Formula & Space group & Case & Method & Remark & E_form [eV atom⁻¹] & measured \\
\hline
BaZrPI & R3m, rhombohedral & - & PET-OMat-S (machine-learned potential) & - & -1.1 & - \\
theta-tantalum nitride & P6̄m2, hexagonal & - & DFT (PBEsol) & - & -1.4 & TaN (B35 type, P6/mmm): formation enthalpy = -59 kcal/mol (298 K) \\
A15 V3Sn & Pm-3n & - & r2SCAN meta-GGA & doubtful: it includes the strain energy of another functional's geometry & -0.1 & formation enthalpy = -66.9 kJ/mol (cubic, 298 K) \\
TaWTe₄ & P6̄m2, hexagonal & - & DFT-LDA & doubtful: it includes the strain energy of another functional's geometry & -0.2 & - \\
cubic cadmium telluride & - & - & DFT (PBE) & - & -0.5 & formation enthalpy = -92 kJ/mol (298 K) \\
NaGeN & P6₃mc, hexagonal & - & PBE+D3 & doubtful: it includes the strain energy of another functional's geometry & -0.3 & - \\
Y₂ScAlN₄ & Cm, monoclinic & - & PET-OMat-S (machine-learned potential) & - & -1.5 & - \\
Ga2Al2NAs3 & Cm & - & DFT-LDA & doubtful: it includes the strain energy of another functional's geometry & -0.5 & - \\
BiPO4 & Cmcm & - & DFT (PBEsol) & - & -2.0 & BiPO4 (monoclinic, P21/c): formation enthalpy = -1173 kJ/mol \\
Pb₃SnTe₄ & P4/mmm, tetragonal & - & MACE-MPA-0 (machine-learned potential) & - & -0.4 & - \\
HfMoNi₂Si₈ & P2/m, monoclinic & - & DFT (PBE) & doubtful: it includes the strain energy of another functional's geometry & -0.2 & - \\
ScGe₂SbSe₅ & P3m1, trigonal & - & rev-vdW-DF2 & - & -0.7 & - \\
VNbS4 & Pm & sheet, 1 layer & PBE+D3(BJ) & - & -1.0 & - \\
ScSnGeSbSe₅ & P3m1, trigonal & - & PET-OMat-S (machine-learned potential) & doubtful: it includes the strain energy of another functional's geometry & -0.7 & - \\
GeSi₅ & Imm2, orthorhombic & - & DFT (PBE) & - & 0.0 & - \\
VNbAs₂Br₂ & Cm, monoclinic & two-dimensional crystal, 1 layer & PBE+D3(BJ) & - & -0.3 & - \\